Calculated properties

Al₂S₂Se (I4₁md, #109) / mBEEF / formation energy -1.17 eV/atom